First-principles data

crystal	space group	case	theory	remark	result	measured
Cu4Si	I4/m	-1% uniaxial strain along [110]	r²SCAN+D3(BJ)-ATM	-	density of electronic states g(E) within roughly 0.2 eV on either side of the Fermi level 0.247 states/eV per atom; E_strain 0.497 meV per atom; applied uniaxial stress (σ > 0 for tension) -1.321 GPa	-
Pd4NiAuIn6	I4/mmm, tetragonal	-	r2SCAN meta-GGA	-	C33 150.3 GPa; C44 43.86 GPa; Poisson's ratio from the Hill-averaged bulk and shear moduli 0.392; longitudinal sound speed in the polycrystalline material 3.864 km/s; polycrystalline transverse sound velocity 1.630 km/s; Debye temperature derived from elastic moduli 211.3 K	-
KNbS2	P-6m2	-	DFT (PBEsol)	-	CBM effective mass 0.86 m_e	-
ZrNb3Se8	R-3m, rhombohedral	lattice parameters set to ZrTi3Se8 values	r²SCAN+rVV10	-	mean nearest-neighbour distance 2.625 angstrom; mean Nb-site bond distance (CN = 6) 2.621 angstrom	-
In2CN2O2	P63/mmc, hexagonal	-	MACE-MPA-0 (machine-learned potential)	-	volume per atom 12.9 A^3/atom	-
TaW2MoSe8	Imm2, orthorhombic	-	GFN1-xTB (tight binding)	-	density of electronic states g(E) within roughly 0.4 eV on either side of the Fermi level 0.487 states/eV per atom	-
Cu6GeWSe8	F-43m, cubic	-	PET-OMAD-S (machine-learned potential)	-	min. optical phonon freq. at Γ (imag. as negative) 41.62 cm⁻¹	-
RbCaSbI6	P312, trigonal	-	DFT (PBEsol)	-	C33 6.31 GPa; C44 4.16 GPa; Poisson's ratio from the Hill-averaged bulk and shear moduli 0.333; longitudinal sound speed in the polycrystalline material 1.779 km/s; polycrystalline transverse sound velocity 0.891 km/s; Debye temperature derived from elastic moduli 82.55 K	-
Ti4NbW3Cu4	P-1, triclinic	10 GPa	HSE12s	-	computed band gap 0.00 eV	-
TiSe3	Cmcm	at 1 GPa	DFT-LDA	-	density of electronic states g(E) within roughly 0.2 eV on either side of the Fermi level 0.204 states/eV per atom	-
C20H20S2	P-1, triclinic	0.5 GPa	evGW0@r²SCAN	-	computed minimum vertical band gap 4.670 eV	-
methane	I-43m, cubic	1.5 GPa	non-SCC DFTB+LJ (tight binding)	doubtful	harmonic average of the effective mass of holes over crystal directions 5.882 m_e	-
SmCuO2	R-3m	-	PBEsol+SOC	-	density of electronic states g(E) within roughly 0.2 eV on either side of the Fermi level 1.376 states/eV per atom; max. atomic spin moment m_s 5.009 μB; magnitude of the largest atomic orbital magnetic moment 1.800 μB	-
SrRh2SiGe	P4/nmm, tetragonal	-	DFT (PBEsol)	without LO-TO splitting	highest phonon wavenumber at q = 0 (without LO–TO splitting) 378 cm⁻¹	-
CrB-type nickel monoboride	-	-	HSE06 hybrid DFT	-	computed band gap 0.00 eV	band gap 0 eV (metallic, no gap)
Ni5CuAl4	P4/mmm, tetragonal	-	vdW-DF-cx	-	density of electronic states g(E) within roughly 0.2 eV on either side of the Fermi level 0.459 states/eV per atom	-